- nitrogen substituting for oxygen in amorphous InGaZnO4 generated with a cooling rate of 3 K/ps, fourfold O site in the pristine host, with Zn at 1.97 Å and In at 2.10, 2.27 and 2.45 Å: HISS (remark: a learned potential made the glass; not checked against measurements, and a related check on crystals missed; a single hole may be bound too weakly; one site in one model) effective correlation energy U_eff 0.47 eV
- gaseous AlMe(tBu), name: (tert-butyl)(methyl)aluminium: ωB97M-V//ωB97X-D3(BJ) (remark: not checked against measurements) ionisation energy (vertical) 6.62 eV, vertical electron affinity (VEA) 0.76 eV, adiabatic electron affinity EA_ad 1.08 eV, vertical detachment energy of the anion 1.29 eV
- m-HfO2, Re_Hf, net magnetization 2 μB (q = -1), 3 μB (q = -2): HSE06 (remark: a lower electronic state was found; one charge is never the lowest (negative U); the spin is unsure; from an extrapolated curve; such values missed their lab check) reorganisation energy λ for q = -2, starting at the q = -1 equilibrium geometry 3.03 eV
- unimolecular decomposition of YCl3(CO)(g) to YCl2(CO)(g) and Cl(g): PBE0-D3(BJ)//ωB97X-D3(BJ) (remark: not checked against measurements) 0 K bond dissociation energy 4.85 eV
- Co(CO)2 adsorbate on Co(0001): rev-vdW-DF2 shortest Co_ads–Co_surf distance 2.30 angstrom, shortest C–Co bond length between adsorbate and surface 1.83 angstrom, maximum Co-C bond length within the adsorbate 2.34 angstrom, maximum C-O bond length within the adsorbate 1.26 angstrom, internal Co-O bond length of the adsorbate 1.95 angstrom
- rhodium molybdenum oxide Rh2MoO6 (space group P42/mnm), r²SCAN geometry: PBEsol (remark: it has a gap, or nearly one, in some functional, so may be no metal) ρλ along the a axis at constant λ 24.9 ×10⁻¹⁶ Ω m², (ρ₀λ)_c, constant mean free path 26.3 ×10⁻¹⁶ Ω m², ρ0λ from the directionally averaged conductivity in the constant-mean-free-path approximation 25.3 ×10⁻¹⁶ Ω m²
- PdSi (space group Pnma), Pd-Si divacancy: r2SCAN (remark: not checked against measurements) complex binding energy (Si vacancy and Pd vacancy, isolated defects minus complex) 0.13 eV
- diamond (111) slab with every top-layer C capped by a single H, band of the bend of CH bonded to three C (mixed with the motion of the slab's own bonds; 32 modes per cell), 0.9 nm² per periodic cell: PBEsol intensity-weighted centroid of the harmonic frequencies 1180 cm-1
- reaction of adsorbed cyclo[CH(O)CH2CHCHCHCH] with adsorbed O to adsorbed cyclo[CCHCH2CH(O)CHCH] and OH on Ru(10-15): RPBE//rev-vdW-DF2 activation energy Ea (reference: reactants adsorbed separately) 1.46 eV
- the reaction CH3CH2CHC* → CH3CHCHC* + H* on Ni/Si-terminated NiSi(010) (axes b < a < c): harmonic transition-state theory on r2SCAN+rVV10//rev-vdW-DF2 (remark: the same calculation in rev-vdW-DF2 missed its lab check on barriers) log10 of the rate constant of the forward reaction in s⁻¹ at 200 °C 6.4, log10 of the rate constant of the forward reaction in s⁻¹ at 300 °C 7.6, log10 of the rate constant of the forward reaction in s⁻¹ at 400 °C 8.5, log10 of the reverse rate constant in s⁻¹ at 300 °C, per site at unit coverages 3.7
- beta-N4Si3, C_N–V_N, most favourable atomic arrangement for each defect charge: HSE06 (remark: not checked against measurements) (+2/0) level relative to the valence band maximum 1.10 eV, pressure derivative of the (+2/0) level position above the valence-band maximum -26 meV/GPa, ∂(E_CBM − ε(+2/0))/∂P 40 meV/GPa
- the transition state of the gas-phase abstraction Al(CH3)3 + CH3 → Al(CH2)(CH3)2 + CH4, doublet path: ωB97X-D3(BJ) magnitude of the imaginary wavenumber 1655 cm-1, Hirshfeld group charge Q of the atoms originating from the first reactant 0.00 e, integrated spin density on the atoms of reactant 1 0.46